Task: estimate the HSE06 ΔSCF on r2SCAN+rVV10 geometries result for a Hf atom (in Cl2Hf; bonded to 2 Cl, and to 3 O of the surface) of the adsorbed product of the step O-H* + O-HfCl3* → (O)2HfCl2* + HCl (earlier: HfCl4 binds at O-H and loses Cl as HCl) on hydroxyl-covered monoclinic HfO2(001) with a bridging OH density of 7.6 × 10¹⁴ cm⁻² (coverage 0.95 × 10¹⁴ cm⁻²) (remark: its lab check passed, but had no case like this; the product may have lower forms; less sure for a transition metal in a compound).
Answer: core-level Hf 4f7/2 binding-energy shift (relative to the substrate's own line) 0.26 eV